Formula; Case; Theory; Remark; Result
clean amorphous InGaZnO4 surface after O-to-S exchange at 7.7 sites per nm²; cell area 1.16 nm²; r2SCAN+rVV10; "a rebuilt layer, which a real surface needn't reach; from a provisional projection; one patch of a glass that a learned potential made; the slab may be too thin"; "initial mean ICOHP of intact Zn–O backbonds, surface Zn later bonded to 2 added S -2.01 eV; final-state average ICOHP of the unbroken back bonds to O of surface Zn atoms having 2 added S neighbours -1.90 eV"
TiO2-terminated tetragonal SrTiO3(001), initially clean, with 9.9 HF nm⁻² adsorbed; cell area 1.21 nm²; r2SCAN+rVV10; "a rebuilt layer, which a real surface needn't reach; from a provisional projection"; "initial mean ICOHP of intact Ti–O backbonds, surface Ti later bonded to 2 added F -5.05 eV; final-state average ICOHP of the unbroken back bonds to O of surface Ti atoms having 2 added F neighbours -4.90 eV"
initially bare amorphous Al2O3, after adsorbing 14.4 HCl per nm²; 1.11 nm² cell; r2SCAN+rVV10; "a rebuilt layer, which a real surface needn't reach; from a provisional projection; one patch of a glass that a learned potential made"; "avg. ICOHP(Al–O) before modification (intact back bonds, lifted surface Al bound to 3 added Cl) -6.80 eV; post-modification average ICOHP of the intact back-bonds to O from a raised surface Al coordinated to 3 added Cl -4.78 eV"